Simulation summary

SevenNet-l3i5 (machine-learned potential) gives FePt6Cd intermetallic (space group P4/mmm, tetragonal) a formation energy of -0.21 eV atom⁻¹.
LDA predicts that Sc2HfIn intermetallic (space group P4/mmm, tetragonal) has a formation energy of -0.28 eV atom⁻¹.
SCAN predicts that Ca2AgHgAs2 (calcium silver mercury arsenide) (space group P-6m2, hexagonal) (remark: doubtful: it includes the strain energy of another functional's geometry) has a formation energy of -0.71 eV atom⁻¹.
r²SCAN gives BeCu2HfTe4 (beryllium copper hafnium telluride) (space group I-4, tetragonal) a formation energy of -0.37 eV atom⁻¹.